Q: What does r2SCAN give for Ag1 Al1 Cu1 In2 Li1 Mg4 S10 (space group P2₁)?
A: The magnetic moment per atom is 0.00 μB per atom.

Task: estimate the HSE06 result for Lu2TiO5 (space group Cmcm).
Answer: magnetic moment per atom 0.00 μB per atom

Q: What does r2SCAN+rVV10 give for Ca2 Cu19 Li8 (space group P3̄m1)?
A: The magnetic moment per atom is 0.00 μB per atom.

Q: What does PBEsol give for O6 Te1 Tl2 (space group P4₂/mnm)?
A: The magnetic moment per atom is 0.00 μB per atom.

Q: What does r2SCAN+rVV10 give for Ag16 Cd7 I2 Mn2 S6 Sn7 Te24 (space group Cm) (remark: the magnetic order is undecided)?
A: The magnetic moment per atom is 0.00 μB per atom.

Task: estimate the r2SCAN result for Bi1 O3 Sb1 (space group P2₁/c).
Answer: magnetic moment per atom 0.00 μB per atom

Task: estimate the r2SCAN result for Al1 Li1 Pt3 Si5 (space group Imm2).
Answer: magnetic moment per atom 0.00 μB per atom

Q: What does r2SCAN+rVV10 give for NaCl-type BaTe?
A: The magnetic moment per atom is 0.00 μB per atom.

Task: estimate the r2SCAN result for As1 Bi3 O6 (space group C2/m).
Answer: magnetic moment per atom 0.00 μB per atom

Task: estimate the HSE06 result for Ge3 Li1 Na2 S4 Se2 (space group P1̄).
Answer: magnetic moment per atom 0.00 μB per atom

Q: What does r2SCAN+rVV10 give for MgCdSeS (space group P3m1)?
A: The magnetic moment per atom is 0.00 μB per atom.

Task: estimate the r2SCAN+rVV10 result for tetragonal YC₂.
Answer: magnetic moment per atom 0.00 μB per atom

Task: estimate the r2SCAN result for Cl2 La2 O7 Ta2 (space group P4₂/m).
Answer: magnetic moment per atom 0.00 μB per atom

Task: estimate the r2SCAN+U result for Mn1 O7 V2 (space group C2/c).
Answer: magnetic moment per atom 0.00 μB per atom

Q: What does PBE0 give for C3 Cl1 F1 O3 Os1 (space group P3₁)?
A: The magnetic moment per atom is 0.00 μB per atom.

Task: estimate the HSE06 result for ordered Rb₀.₅K₀.₅CuSe (space group P3̄m1).
Answer: magnetic moment per atom 0.00 μB per atom

Q: What does r2SCAN+U+rVV10 give for Mn4 O9 Pb1 (space group C2/m)?
A: The magnetic moment per atom is 0.86 μB per atom.

Q: What does r2SCAN give for Ca2 Ge1 S4 Sr1 (space group P2₁/c)?
A: The magnetic moment per atom is 0.00 μB per atom.

Q: What does r2SCAN+rVV10 give for F1 Nb2 O12 P2 Ta1 (space group P2₁/c)?
A: The magnetic moment per atom is 0.00 μB per atom.

Q: What does r2SCAN+rVV10 give for Ge1 Te2 (space group I4̄2d)?
A: The magnetic moment per atom is 0.00 μB per atom.

Q: What does r2SCAN give for Ag1 Na3 S4 Se4 Y4 (space group C2/m)?
A: The magnetic moment per atom is 0.00 μB per atom.

Task: estimate the r2SCAN+rVV10 result for Na2Pb2TeSe2 (space group R3m).
Answer: magnetic moment per atom 0.00 μB per atom

Q: What does r2SCAN give for Pt3 Sb1 (space group I4/mmm)?
A: The magnetic moment per atom is 0.00 μB per atom.

Q: What does r2SCAN give for Ac7 Ca14 I28 N1 P6 (space group P3)?
A: The magnetic moment per atom is 0.00 μB per atom.